Simulation summary

With vdW-DF3-opt1, we obtain for the tetragonal Sr₂ZnWO₆ (100) surface (space group I4/m) (11.1 Å film) a valence band maximum below the vacuum level of 5.85 eV.

With DFT-PBEsol, we obtain for the rhombohedral BeCd₂ZnS₄ (112̄0) surface (space group R3m) (5.8 Å film) a valence band maximum below the vacuum level of 6.07 eV.

With DFT-r2SCAN, we obtain for the trigonal RbMnVBr₆ (112̄0) surface (space group P312) (6.7 Å film) a valence band maximum below the vacuum level of 6.45 eV.

Calculations on the monoclinic CaSe₂O₅ (001) surface (space group C2/c) (5.4 Å film) with HISS yield a valence band maximum below the vacuum level of 7.77 eV.